Simulation summary

formula; case; functional; remark; 0 K thermochemical threshold energy [eV]
POBr⁺ + Br + 2e⁻ channel in electron ionization of gaseous POBr₂; -; PBE0-D3(BJ)//ωB97X-D3(BJ); not checked against measurements; 11.89
gas-phase ion-pair formation e⁻ + InH(OEt) → In(OEt)⁺ + H⁻ + e⁻; -; PBE0-D3(BJ)//ωB97X-D3(BJ); not checked against measurements; 8.36
gas-phase dissociative ionization e⁻ + C5Me5H → C10H15⁺ (SMILES [CH2]C1=C(C)C(C)C(C)=C1C) + H + 2 e⁻; parent molecule: pentamethylcyclopentadiene; r²SCAN-D4//ωB97X-D3(BJ); -; 10.09
gas-phase ion-pair formation e⁻ + LuMe → Lu⁺ + CH3⁻ + e⁻; -; CCSD(T)//ωB97X-D3(BJ); not checked against measurements; 8.31